Calculated properties

Task: estimate the ωB97M-V//ωB97X-D3(BJ) result for gaseous Si(OMe)(OEt) (name: ethoxo(methoxo)silicon).
Answer: 2S+1 (ground state) 1

Q: What does ωB97M-V//ωB97X-D3(BJ) give for gaseous Zr(NEtMe)⁻ (anion of: (ethylmethylamido)zirconium)?
A: The 2S+1 (ground state) is 3.

Q: What does ωB97M-V//ωB97X-D3(BJ) give for gaseous WCl2Br2⁺ (cation of: dibromodichlorotungsten)?
A: The 2S+1 (ground state) is 2.

Q: What does ωB97M-V//ωB97X-D3(BJ) give for gaseous Zr(NMe2)3⁺ (cation of: tris(dimethylamido)zirconium)?
A: The 2S+1 (ground state) is 1.

Q: What does ωB97M-V//ωB97X-D3(BJ) give for gaseous V(NH2)4⁻ (anion of: tetraamidovanadium)?
A: The 2S+1 (ground state) is 3.

Task: estimate the ωB97M-V//PBE0-D3(BJ) result for gaseous Ir(MeCp)(C2H4)2.
Answer: ground-state 2S+1 1

Q: What does ωB97M-V//ωB97X-D3(BJ) give for gaseous Rh(EtCp)(C2H4)⁺ (cation of: (ethylcyclopentadienyl)(ethylene)rhodium)?
A: The 2S+1 (ground state) is 2.

Task: estimate the ωB97M-V//ωB97X-D3(BJ) result for gaseous PdO(OH)⁻ (anion of: hydroxooxopalladium).
Answer: 2S+1 (ground state) 3